Simulation summary

WC run on HfSe6Sr2Ti (space group #99), under 1.5 GPa pressure finished: density of electronic states g(E) within roughly 0.2 eV on either side of the Fermi level = 0.185 states/eV per atom
optPBE-vdW run on Pt2TaW3 (space group #65) finished: ΔH_f = -0.2 eV/atom